First-principles data

In5AlP6 (R3) was studied in SevenNet-0 (machine-learned potential), where its enthalpy of formation equals -0.28 eV per atom.

VCo (Cmmm) was studied in DFT-r2SCAN, where its N(E) within ~0.4 eV of EF equals 1.123 states/eV per atom and its highest Gamma-point phonon wavenumber of the calculated cell equals 299.9 cm^-1.

Within DFT-PBEsol, NaGaSe2 (I4/mcm) is found to have a computed electronic band gap of 1.56 eV.

Within r2SCAN+D3(BJ), CaMnAs (P4/nmm) (remark: doubtful) is found to have a K0 of 64 GPa.

Within DFT-HSE06, Zr4RuCu (Cmmm) (+1% biaxial strain in the (100) plane) is found to have a volume of 19.3 Å3/atom.

Hf2VPt (P4/mmm) was studied in DFT (LDA), where its enthalpy of formation equals -0.53 eV per atom.

Within WC, Si3C (Imm2) (-1.5% biaxial strain in the (001) plane) is found to have a N(E) within ~0.2 eV of EF of 0.167 states/eV per atom.

YOsGe3 (I4mm) was studied in rev-vdW-DF2, where its K0 equals 102 GPa.

Within DFT-HSE06, Y4HfZrN6 (C2/m) (remark: without LO-TO splitting) is found to have a highest phonon wavenumber at q = 0 (without LO–TO splitting) of 583 cm^-1.

kotulskite (palladium monotelluride) (-2.4% biaxial strain in the (10-10) plane) was studied in PET-MAD-S 1.6 (machine-learned potential) (remark: without LO-TO splitting), where its highest phonon wavenumber at q = 0 (without LO–TO splitting) equals 181 cm^-1.

CaMg2NP (P4/mmm) was studied in SCAN+rVV10, where its electron effective mass m* equals 0.10 m0.

Within DFT-PBEsol, SnZrSe4 (I-4) is found to have a volume of 30.4 Å3/atom.

BaY (Cmmm) was studied in WC, where its N(E) within ~0.2 eV of EF equals 1.780 states/eV per atom, its average vF equals 2.213 10⁵ m/s, its ħω_p (directional average) equals 3.068 eV and its ⟨ρλ⟩ (orientational average) equals 15.87 10⁻¹⁶ Ω m².

Within PBE0, SiH3Br (Cmc21) (at 4 GPa) is found to have a computed lowest direct band-gap energy E_dir of 6.488 eV.

calcium ferrite-type CaAl2O4 (Pnma) was studied in r2SCAN+D3(BJ), where its lowest ω_opt(Γ) (< 0 if imaginary) equals 150.5 cm^-1, its mean clamped-ion dielectric constant equals 3.333 and its orientationally averaged refractive index in the long-wavelength limit equals 1.825. In experiments on CaAl2O4 (P21/c), the refractive index is 1.643 (at 589 nm, single value).

PbSnSSe (R-3m) (-2% biaxial strain in the (0001) plane) was studied in DFT-r2SCAN, where its volume equals 26.4 Å3/atom.